Formula & Space group & System & Method & Remark & Result \\
\hline
CuAuSn & I4/mmm, No. 139 & Li$_\text{Au}$, substitution level 1/10 & TM & - & density of states within about 0.4 eV of the Fermi level 0.314 states/eV per atom \\
Cd$_{2}$Zn$_{2}$S$_{3}$Se & Fmm2, No. 42 & V$_\text{S}^{0}$ (site 2 of 2), 32-atom simulation cell, with respect to the elemental phases & rev-vdW-DF2 & doubtful: it includes the strain energy of another functional's geometry & defect formation energy 2.8 eV \\
SmCuSi & P6$_{3}$/mmc, No. 194 & - & DFT (r2SCAN) & - & energy of formation -0.6 eV per atom \\
Ag$_{10}$AlCd & C2/m, No. 12 & - & WC & doubtful: it includes the strain energy of another functional's geometry & energy of mixing from Ag5Al and Ag5Cd in the C2/m structure 1.183 meV/atom \\
double perovskite Ca$_{2}$FeOsO$_{6}$ & P2$_{1}$/c, No. 14 & F$_\text{i}^{0}$, simulation box of 40 atoms & r²SCAN+rVV10 & doubtful: the cells may be in different spin or electronic states, so their differences needn't come from the stated change & net spin moment of the cell 19 μB \\
Pd2NiSb6 & P-31m & (10-10) surface, 22.9 Å film & hybrid DFT (HSE06) & doubtful: it includes the strain energy of another functional's geometry & surface energy 0.7 J/m² \\
KAs & P2$_{1}$2$_{1}$2$_{1}$, No. 19 & (001) face, film thickness 5.8 Å & hybrid DFT (HSE06) & - & theoretical smallest direct gap 1.328 eV \\
alpha-AgGaO2 & R-3m & Pd substituting for Ga, 1 in 7 & MS1 & - & net spin moment of the cell 0.926 μB; largest spin moment on one atom 0.532 μB \\
CoPtSe4 & P2/m & sheet, 1 layer & optPBE-vdW & - & energy of formation -0.2 eV per atom \\
Sn$_{2}$Si$_{7}$C & R3m, No. 160 & - & rev-vdW-DF2 & - & density of states within about 0.2 eV of the Fermi level 0.113 states/eV per atom \\
Ti$_{2}$WCo$_{3}$AlGe$_{2}$ & Pm, No. 6 & - & DFT (LDA) & doubtful: it includes the strain energy of another functional's geometry & energy of mixing from Ti2WCo3Ge3 and Ti2WCo3Al3 in the Amm2 structure 20.39 meV/atom \\
BaSrGe3 & Cmcm & (001) surface, 4.2 Å film & PET-OMAD-S (machine-learned potential) & - & surface energy 0.6 J/m² \\
SnHgS$_{2}$ & P$\bar{1}$, No. 2 & - & DFT-PBEsol & - & density of states within about 0.2 eV of the Fermi level 0.349 states/eV per atom \\
La2NiGeO6 & C2/m & neutral Li interstitial, 30-atom cell & DFT-PBEsol & not the ground state & theoretical widest gap near the Fermi level 0.599 eV; theoretical gap between filled and empty levels 0.000 eV \\
AuCrTe$_{2}$ & R$\bar{3}$m, No. 166 & (10$\bar{1}$0) face, film thickness 4.6 Å & hybrid DFT (HSE06) & doubtful: it includes the strain energy of another functional's geometry & surface energy 0.5 J/m² \\
Pb$_{2}$TiSnO$_{6}$ & I4mm, No. 107 & - & hybrid DFT (HSE06) & - & theoretical band gap 3.6 eV \\
CaNi$_{4}$Si$_{6}$ & I$\bar{4}$2m, No. 121 & (001) face, film thickness 12.6 Å & MS-PBEl & doubtful: it includes the strain energy of another functional's geometry & surface energy 1.0 J/m² \\
Mg2Pt6B & Fm-3m & neutral B vacancy, 36-atom cell, from the pure elements & SCAN+rVV10 & doubtful: it includes the strain energy of another functional's geometry & defect formation energy 2.1 eV \\
half-Heusler ZrNiGe & F-43m & - & r²SCAN-L & doubtful: it includes the strain energy of another functional's geometry & energy of formation -0.8 eV per atom \\
K$_{2}$NaIrCl$_{6}$ & I4/m, No. 87 & - & ωB97X & - & theoretical widest gap near the Fermi level 8.661 eV; theoretical gap between filled and empty levels 8.661 eV \\
HfVBr$_{6}$ & P$\bar{3}$1m, No. 162 & Hf$_\text{i}^{0}$, simulation box of 24 atoms & r²SCAN+D3(BJ) & - & largest shift of a host atom 0.256 Å \\
Nb5Si3 & P63/mcm & In substituting for Si, 1 in 12 & DFT-PBEsol & - & density of states within about 0.4 eV of the Fermi level 0.622 states/eV per atom \\
RbScSe$_{2}$O$_{6}$ & P6$_{3}$mc, No. 186 & S$_\text{O}$ (4-fold site), substitution level 1/24 & DFT-PBEsol & - & substitution energy 2.7 eV \\
MgGa2Te4 & I-4 & Cd substituting for Mg, 1 in 5 & hybrid DFT (HSE06) & - & substitution energy 0.8 eV \\